{"compound": "C17H14Cl2N2O2", "space_group": "P-1", "method": "r2SCAN+rVV10", "energy spacing of the two uppermost valence bands [eV]": 0.49}
{"compound": "SiBr3", "space_group": "C2/m", "method": "r2SCAN+rVV10", "energy spacing of the two uppermost valence bands [eV]": 0.15}
{"compound": "Bi7ScTi6O24", "space_group": "P1", "method": "r²SCAN", "energy spacing of the two uppermost valence bands [eV]": 0.28}
{"compound": "delafossite CuCoO2", "space_group": "R-3m", "method": "r2SCAN+U", "energy spacing of the two uppermost valence bands [eV]": 1.02}
{"compound": "RbTiNbO5", "space_group": "Pnma", "method": "r²SCAN", "energy spacing of the two uppermost valence bands [eV]": 0.00}
{"compound": "K3PmY2Te6", "space_group": "C2/m", "method": "r2SCAN+rVV10", "energy spacing of the two uppermost valence bands [eV]": 0.00}
{"compound": "BaZn2(AsO4)2", "space_group": "R-3", "method": "r²SCAN", "energy spacing of the two uppermost valence bands [eV]": 0.00}
{"compound": "LiBa3NbO6", "space_group": "R-3c", "method": "r²SCAN", "energy spacing of the two uppermost valence bands [eV]": 0.00}
{"compound": "Na2PdF6", "space_group": "P321", "method": "r²SCAN", "energy spacing of the two uppermost valence bands [eV]": 0.00}
{"compound": "C3H9Cl2N5", "space_group": "P-1", "method": "r2SCAN+rVV10", "energy spacing of the two uppermost valence bands [eV]": 0.04}
{"compound": "C15H19NO", "space_group": "P-1", "method": "r2SCAN+rVV10", "energy spacing of the two uppermost valence bands [eV]": 0.24}
{"compound": "Ti3Sn2O10", "space_group": "Cmm2", "method": "r²SCAN", "energy spacing of the two uppermost valence bands [eV]": 0.03}
{"compound": "Cs2TbYS4", "space_group": "P-3m1", "method": "r2SCAN+rVV10", "energy spacing of the two uppermost valence bands [eV]": 0.00}
{"compound": "BaSr2Te3", "space_group": "P-3m1", "method": "r2SCAN+rVV10", "energy spacing of the two uppermost valence bands [eV]": 0.00}
{"compound": "half-Heusler HfIrSb", "space_group": "F-43m", "method": "r²SCAN", "energy spacing of the two uppermost valence bands [eV]": 0.00}
{"compound": "Ag2ZrS3", "space_group": "C2/m", "method": "r²SCAN", "energy spacing of the two uppermost valence bands [eV]": 0.01}